With HSE06 hybrid DFT, we obtain for Ti$_{2}$WTa$_{2}$C$_{5}$ (R-3m) a D(E) averaged from about 0.4 eV below to about 0.4 eV above E$_{F}$ of 0.254 states/eV per atom.

Calculations on ordered Ga$_{0.75}$Al$_{0.125}$In$_{0.125}$As$_{0.75}$Sb$_{0.25}$ (Pm) with PET-MAD-S 1.6 (machine-learned potential) yield a Voigt–Reuss–Hill shear modulus of 34.59 GPa, a Hill-averaged Young's modulus of 86.82 GPa, a highest zone-center phonon frequency of the computed cell of 349.4 cm-1, a mixing energy relative to Ga$_{3}$AlAs$_{3}$Sb and Ga$_{3}$InAs$_{3}$Sb in the R3m structure of -1.009 meV atom⁻¹, a Poisson's ratio (Voigt–Reuss–Hill average) of 0.255 and a hardness (Vickers, empirical estimate) of 5.223 GPa.

With r2SCAN+SOC, we obtain for SrLiSn (P-6m2) an average volume per atom of 28 Å³ per atom.

Calculations on Fe substituting for Ru in Ru2Co (P-3m1) (1 in 18) with HSE06 hybrid DFT (remark: doubtful) yield a cell spin magnetic moment of 34.04 μ_B.